Simulation summary

melt-quenched amorphous InGaZnO₄ (quench rate 270 K/ps), O atom (bonded to 2 In and 2 Zn; 2.82 Å from the defect) at an O vacancy (charge +2; the missing O was bonded to 2 In and 1 Zn; nearest metals Zn at 2.0 Å, In at 2.0 Å, In at 2.6 Å, Ga at 3.1 Å and Ga at 3.2 Å)
functional: LAK on r2SCAN geometries
remark: such values missed their lab check; a learned potential made the glass
¹⁷O quadrupole coupling constant (C_Q): 3.28 MHz

AlSb [F-43m], H on Sb's site, in the growth that favours it most, with chemical potentials relative to the elements of -0.71 eV for H and -0.48 eV for Sb
functional: r2SCAN+rVV10 with HSE06 band edges
remark: not checked against measurements
defect formation energy at the valence band maximum (q = +2): 2.66 eV
defect formation energy at the valence band maximum (q = +1): 3.29 eV
defect formation energy at the valence band maximum (q = 0): 3.57 eV
defect formation energy at the valence band maximum (q = -1): 4.54 eV
defect formation energy at the valence band maximum (q = -2): 5.56 eV
E_form (E_F at midgap): 3.57 eV

TaCl₂* on Si-terminated TaSi₂(101̄2)
functional: rev-vdW-DF2
adsorbate net charge from Bader charge analysis: 0.14 e
ΔΦ upon adsorption (1 adsorbate per 1.53 nm²): 0.15 eV
highest-frequency harmonic mode of the adsorbate: 355 1/cm

β-phase Si₃N₄(0001) with mixed surface termination, 6.0 NH₂ plus 6.0 NH per nm², etch step (*N)2(*NH)Si(NH2) + HI(g) → (*N)2(*NH)SiI + NH3(g) (HI replacing NH2), surface area of 1.50 nm² per cell
functional: RPBE//r2SCAN+rVV10
remark: not checked against measurements
reaction energy from the separated reactants to the separated products: -0.26 eV
reaction energy from the separated reactants to the adsorbed products, before desorption: -0.28 eV
energy change on desorption of the gaseous product: 0.02 eV

α-quartz silica, interstitial hydrogen neighboring nitrogen incorporated on the oxygen sublattice, charge +1, spin 1/2, about C1 symmetry, nucleus: O with 2 Si at 1.58 to 1.62 Å, 2.77 Å from the atom with the most spin
functional: r2SCAN on HSE06 geometries
¹⁷O nuclear quadrupole coupling e²Qq/h: -5.21 MHz
atomic spin population (Voronoi partitioning): 0.026 electrons

SiCl₂I₂* on tetragonal MoSi₂(110) (Mo/Si termination)
functional: rev-vdW-DF2
d_min(Si_ads-Si_surf): 2.55 Å
d(Cl_ads–Mo_surf), shortest: 2.56 Å
d(I_ads–Mo_surf), shortest: 2.83 Å
maximum Cl-Si bond length within the adsorbate: 2.31 Å
length of the Si–I bond in the adsorbed state: 2.75 Å

missing oxygen atom in amorphous In-Ga oxide with an In-to-Ga atomic ratio of 1:5, simulation cell of 180 atoms, sample ID 5
functional: HSE06 (relaxed in HSE06) + transition-state theory with r2SCAN prefactors
remark: a learned potential made the glass; not checked against measurements
log10 of the effective defect diffusivity in cm²/s at 100 °C, Fermi level at the conduction band minimum, including trapping at charge 0: -27.5
log10 of the effective defect diffusivity in cm²/s at 200 °C, Fermi level at the conduction band minimum, including trapping at charge 0: -21.7
log10 of the effective defect diffusivity in cm²/s at 300 °C, Fermi level at the conduction band minimum, including trapping at charge 0: -17.9
log10 of the effective defect diffusivity in cm²/s at 400 °C, Fermi level at the conduction band minimum, including trapping at charge 0: -15.3

gas-phase dissociative electron attachment e⁻ + SnMe2F2 → SnMe2F + F⁻
functional: r2SCAN-D4//ωB97X-D3(BJ)
remark: not checked against measurements
thermochemical threshold E_th(0 K): 1.85 eV